DFT results

| Compound | Space group | System | Functional | Result |
|---|---|---|---|---|
| Nb2V3Si3B | Cmcm, no. 63 | - | DFT-r2SCAN | formation energy from the elements -0.7 eV atom⁻¹ |
| Cr6CSb2N | Fm-3m | - | DFT-PBE | largest site-resolved magnetic moment 1.15 μB; magnetization 0.00 T; spin polarization ratio at the Fermi energy (absolute value) 0.0 %; energetic preference for ferromagnetism over the lowest-lying alternative ordering -28 meV per magnetic atom |
| Cs2TiS4 (cesium titanium sulfide) | C2/c, no. 15 | - | DFT-HSE06 | theoretical minimum vertical gap between the valence and conduction bands 2.30 eV |
| BaBiO2I | Cmcm, no. 63 | - | DFT-HSE06 | theoretical minimum vertical gap between the valence and conduction bands 4.20 eV; density 6.55 g/cc |
| CaNiRh intermetallic | Imma, no. 74 | - | DFT-r2SCAN | formation energy from the elements -0.3 eV atom⁻¹ |
| NaTl3F6 (sodium thallium fluoride) | Fm-3m, no. 225 | - | DFT-HSE06 | theoretical minimum vertical gap between the valence and conduction bands 4.87 eV |
| La3Fe2Ni13 | Cmmm | - | DFT-r2SCAN | theoretical band gap 0.0 eV |
| LiLaOSe | P4/nmm, no. 129 | - | r2SCANh | volume per atom 19 Å³ per atom |
| CsBaCl3 | Pnma | - | DFT-PBE | volume per atom 38 Å³ per atom |
| Cs2NaTlF6 (cesium sodium thallium fluoride) | Fm-3m, no. 225 | - | r2SCAN+rVV10 | density 5.70 g/cc; cohesion energy 3.78 eV atom⁻¹ |
| TlVHBr2 | Cmcm, no. 63 | transition: Néel | r2SCAN+U+rVV10 fit to orders, mean field | T_N^MF (total-energy mapping) 774 K |
| cubic perovskite rubidium lead trichloride | Pm-3m, no. 221 | - | DFT-HSE06 | theoretical band gap 2.6 eV |